Computed values

With transition-state theory on HSE06-D3(BJ)//r2SCAN+rVV10, we obtain for the reaction [C6H14Si]H* + RuO4 → [C6H14Si]ORuO2(OH)* at a full inhibitor layer of butyl(dimethylamino)dimethylsilane (bound by SiMe2(nBu)(NMe2) + H* → SiC6H15* + C2H7N; 2.1 per nm²), less one molecule per cell, on amorphous SiO2 with 4.1 OH/nm² (1.45 nm² slab cell, gas phase at 10 Pa) (remark: not checked against measurements; one patch of a glass that a learned potential made; the slab has a lower form; with estimated vibrations) a common logarithm of the net per-site reaction rate in s⁻¹ at 150 °C, competition from other reactions ignored of -5.7, a common logarithm of the net per-site reaction rate in s⁻¹ at 250 °C, competition from other reactions ignored of -4.5 and a common logarithm of the net per-site reaction rate in s⁻¹ at 350 °C, competition from other reactions ignored of -3.6.